According to r²SCAN, Th5AsS4 (Immm, No. 71) has a wavelength (dip in reflectance) of 410 nm and a reflectance (dip in reflectance) of 14 %. At the r²SCAN level, La2IrPtIn4 (Amm2) shows a colour CIELAB (L*) of 78, a colour CIELAB (a*) of 2, a colour CIELAB (b*) of 1 and a colour CIELAB (C*) of 2. According to r²SCAN, the 121Sb Mössbauer spectrum of SrPt2Sb2 (P4/nmm) has a mean isomer shift against InSb of 0.54 mm/s. At the r²SCAN level, K2GaF5 (C2/m, No. 12) shows an electron mass (along b) of 0.54 m_e, an electron mass (at 20° from a) of 0.62 m_e and an electron mass (at 20° from the normal to the ab plane) of 0.65 m_e. At the r²SCAN level, TlCmW2O8 (C2/c, No. 15) shows a volume of 14 Å³ per atom. At the r2SCAN+rVV10 level, C22H36N6NiO2S4 (P-1, No. 2) shows an electron mass (at 9° from [1−10]) of 4.9 m_e and an electron mass (at 17° from [11−1]) of 29 m_e. According to r²SCAN, Sc5IrGa4 (P4/mmm, No. 123) has a permittivity at 633 nm (ε1) of -1.1 and a permittivity at 633 nm (ε2) of 26. According to r2SCAN+U shifted to the HSE06 gap, La4MnSi3O13 (P63) has a refractive index at long wavelengths of 1.85, an electronic permittivity of 3.43, a refractive index at 589 nm of 1.88, a birefringence at long wavelengths of 0.015, a birefringence at 589 nm of 0.016 and a Abbe number of 51. At the r²SCAN level, CoFeRhS4 (P4122, No. 91) shows an energy of formation of -0.6 eV per atom. According to r2SCAN+rVV10, Rb4La3NpSe8 (R-3m, No. 166) has a mean Bader basin volume (Rb) of 29.0 Å³, a mean Bader basin volume (La) of 22.4 Å³, a mean Bader basin volume (Np) of 22.9 Å³ and a mean Bader basin volume (Se) of 40.7 Å³. According to r²SCAN, Ag2CuSiSe4 (I-4, No. 82) has a unscreened plasma energy of free electrons of 2.23 eV, a least unscreened plasma energy over polarisations of 2.08 eV, a lowest plasmon of 1.35 eV, a width of clear window above plasmon of 0.00 eV, a sunlight absorbed by an opaque piece of 73 % and a daylight through a 10 nm film of 86 %. At the r²SCAN level, marcasite cobalt disulphide shows a net moment of 0.3 μB per atom. As measured, CoS2 (pyrite, Pa-3) has a saturation moment per atom of 0.28 μB. According to r2SCAN+rVV10, BaCaRh2Ge2 (P4mm, No. 99) has an electrons per atom (filled shells, Ba 5p) of 6.0, a band centre from the Fermi level (filled shells, Ba 5p) of -13.92 eV, an electrons per atom (filled shells, Rh 4d) of 8.4, a band centre from the Fermi level (filled shells, Rh 4d) of -2.93 eV, an electrons per atom (filled shells, Ge 4s) of 1.6 and a band centre from the Fermi level (filled shells, Ge 4s) of -8.86 eV. At the r²SCAN level, Ca3Zn2In9 (Immm) shows a field gradient Vzz (Zn) of 1.17 ×10²¹ V/m², a field gradient's asymmetry (Zn) of 0.29, a quadrupole coupling size (Zn) of 3.46 MHz and a highest NQR line (Zn) of 1.02 MHz. At the r²SCAN level, Sr3GaN3 (Pnma, No. 62) shows an electron density of states mass of 0.28 m_e, an effective density of conduction states at 300 K of 3.8e+18 per cm³, a distance to the next conduction band of 0.22 eV, a hole mass of 1.8 m_e, a hole density of states mass of 5.1 m_e and an effective density of valence states at 300 K of 2.9e+20 per cm³. According to r²SCAN, Ti8CN4 (R-3m, No. 166) has an electrons per atom (filled shells, Ti 3d) of 2.7, a band centre from the Fermi level (filled shells, Ti 3d) of -2.62 eV, an electrons per atom (filled shells, C 2p) of 3.4, a band centre from the Fermi level (filled shells, C 2p) of -3.64 eV, an electrons per atom (filled shells, N 2p) of 4.1 and a band centre from the Fermi level (filled shells, N 2p) of -5.60 eV. According to r2SCAN+U, Na2FeH2F8 (C2/m, No. 12) has an energy above hull of 0.0 meV/atom and a density of 3.01 g/cm³. According to r2SCAN+U, CaCu3Mn2Ru2O12 (C2/m) has a magnetisation of 0.29 T and a spin polarisation at Fermi level of 100 %. At the r²SCAN level, Ag2Co2NpS6 (C2/m, No. 12) shows an energy of formation of -0.7 eV per atom. According to r²SCAN, Ba2Pd6GaAl (R-3m) has a plasmonic quality −ε1/ε2 at 633 nm of 0.12, a sunlight absorbed by an opaque piece of 42 %, a daylight through a 10 nm film of 28 %, a width of hyperbolic range of 0.00 eV and a mean interband ε2 from 800 to 2500 nm of 43. According to r²SCAN, YNiCuIn (F-43m, No. 216) has a nearest neighbours (Ni–In) of 2.83 Å, a nearest neighbours (Y–Cu) of 2.83 Å and a nearest neighbours (Y–Ni) of 2.83 Å. At the r²SCAN level, LiMg2MnO4 (I-4m2, No. 119) shows a mean spins with what they induce (Mn) of 3.99 μB. At the r2SCAN+rVV10 level, KLi2BiCl6 (R-3, No. 148) shows a hole mass (in the ab plane) of 2.8 m_e. At the r2SCAN+rVV10 level, C22H8F14N2O4 (P-1, No. 2) shows an electrons per atom (filled shells, N 2p) of 3.5, a band centre from the valence band top (filled shells, N 2p) of -5.44 eV, an electrons per atom (filled shells, F 2p) of 5.2 and a band centre from the valence band top (filled shells, F 2p) of -5.50 eV.